First-principles data

Q: What does r²SCAN give for Lu3MgO (space group Pm-3m)?
A: The unit cell dimension a is 4.687 Å, the mass density is 9.116 g/cm^3, the nearest-neighbor distance averaged over all atoms is 2.538 Å, the shortest Lu–neighbor distance in the first coordination shell is 2.343 Å and the maximum distance from Lu to its first-shell neighbors is 2.343 Å.

Task: estimate the HSE result for V3CrW2 (space group Amm2) (remark: doubtful: the reference from which the result counts may be unsound).
Answer: enthalpy of formation 0.11 eV/atom

Task: estimate the rVV10 result for SnHf2S3Se3 (space group R3).
Answer: enthalpy of formation -1.08 eV/atom

Q: What does HISS give for W3Nb2Al (space group P4/mmm)?
A: The frequency of the lowest Γ-point optical mode (negative values denote imaginary frequencies) is 86.32 1/cm.

Task: estimate the r²SCAN+D3(BJ)-ATM result for Ba3SrC8 (space group C2).
Answer: mean electronic dielectric constant ε∞ 3.385 and static refractive index n(0) averaged over directions 1.840

Q: What does PET-OMAD-S+D3(BJ) (machine-learned potential) give for CaBa2O3 (space group C2/c) (+2.4% shear strain between [001] and [010])?
A: The strain energy is 0.884 meV per atom and the shearing stress (τ) is 0.625 GPa.

Q: What does rMS-RPBEl give for Cs4Au2PBi (space group Amm2)?
A: The me* is 0.30 m₀.

Q: What does HSE give for Nb2CrCN2 (space group Immm) (+1.5% biaxial strain in the (010) plane)?
A: The total magnetic moment per atom is 0.00 Bohr magnetons per atom.

Task: estimate the r²SCAN result for Mg6SSe2Te3 (space group Pm).
Answer: unit cell dimension a 7.532 Å, length of lattice vector b 4.357 Å, lattice parameter c 10.63 Å, mass density 3.420 g/cm^3, nearest-neighbor distance averaged over all atoms 2.594 Å and angle β between the conventional lattice vectors a and c 90.54 deg

Task: estimate the HSE06+D3(BJ) result for SnHf2S2Se4 (space group C2) (remark: without LO-TO splitting).
Answer: maximum zone-center phonon frequency (no LO-TO splitting) 309 1/cm

Task: estimate the r²SCAN result for InAlAsBi (space group P2221).
Answer: frequency of the lowest Γ-point optical mode (negative values denote imaginary frequencies) 33.87 1/cm

Task: estimate the r²SCAN+rVV10 result for InCu2LaO4 (space group P-3m1) (+3% biaxial strain in the (0001) plane).
Answer: strain energy 13.37 meV per atom and average of the two in-plane principal stresses (tension taken as positive) 4.374 GPa

Q: What does PET-MAD-S 1.6 (machine-learned potential) give for LuTaO4 (space group P2/c) (+2.4% uniaxial strain along [010], other dimensions held)?
A: The frequency of the lowest Γ-point optical mode (negative values denote imaginary frequencies) is 83.55 1/cm.

Q: What does DFT-LDA give for GaScCO (space group P6_3mc)?
A: The calculated minimum direct band gap is 2.385 eV.

Task: estimate the HSE result for Ga4In2AuAgLa2 (space group C2).
Answer: calculated band gap Eg 0.00 eV

Q: What does r²SCAN give for Al2GaAs3 (space group Imm2)?
A: The frequency of the lowest Γ-point optical mode (negative values denote imaginary frequencies) is 85.79 1/cm, the direction-averaged lattice contribution to the thermal conductivity at 300 K is 46.25 W m⁻¹ K⁻¹ and the orientation-averaged phonon thermal conductivity at 300 K for isotopically pure material is 47.00 W m⁻¹ K⁻¹.

Q: What does HSE give for Zn2CaCs2Se3S (space group Cm)?
A: The frequency of the lowest Γ-point optical mode (negative values denote imaginary frequencies) is 43.01 1/cm.

Q: What does HSEsol give for ordered Sr0.5Ca0.5O (space group I4_1/amd) (+3% uniaxial strain along [110])?
A: The calculated band gap Eg is 4.84 eV.

Task: estimate the GFN1-xTB (tight binding) result for B3GaP4 (space group P3m1).
Answer: atomic volume 14.5 Å3/atom

Task: estimate the SCAN result for ordered Sn0.5Ge0.25Si0.25 (space group Pmm2) (remark: doubtful: it includes the strain energy of another functional's geometry).
Answer: enthalpy of formation 0.14 eV/atom

Task: estimate the PET-OMAD-S (machine-learned potential) result for Ir3Se8 (space group R-3).
Answer: enthalpy of formation -0.34 eV/atom

Task: estimate the HSE result for Ni2PdGe4 (space group R-3m).
Answer: calculated band gap Eg 0.00 eV

Q: What does LDA+SOC give for Ag3Au (space group P-6m2)?
A: The calculated band gap Eg is 0.00 eV.

Task: estimate the GGA-PBEsol result for SnPt2VCa (space group I-4m2).
Answer: frequency of the lowest Γ-point optical mode (negative values denote imaginary frequencies) 81.18 1/cm

Q: What does MS2 give for InBN2 (space group P-4m2)?
A: The atomic volume is 9.9 Å3/atom.

Q: What does GGA-PBEsol give for Sr8BaAs6 (space group R-3)?
A: The bulk modulus B0 is 34 GPa.

Q: What does r²SCAN give for Na2ThAs2 (space group P-3m1)?
A: The enthalpy of formation is -1.06 eV/atom.

Q: What does GGA-PBEsol give for Cd7S4Te3 (space group R3m)?
A: The bulk modulus B0 is 50 GPa.

Task: estimate the vdW-DF3-opt2 result for Pt2NbS3Se3 (space group P3m1).
Answer: density of electronic states g(E) within roughly 0.2 eV on either side of the Fermi level 0.302 states/eV per atom

Task: estimate the PET-OMat-S (machine-learned potential) result for FeVNb (space group Imma) (-1.2% biaxial strain in the (010) plane).
Answer: atomic volume 13.9 Å3/atom

Q: What does GGA-PBEsol give for BaScCu2Ge2 (space group P-3m1) (on the lattice of BaYCu2Ge2)?
A: The resistivity ρ at 300 K is 38.5 uOhm cm.

Q: What does GGA-PBEsol give for Cu2ScYO2Se2 (space group P4mm) (remark: doubtful)?
A: The mean electronic dielectric constant ε∞ is 9.142 and the static refractive index n(0) averaged over directions is 3.024.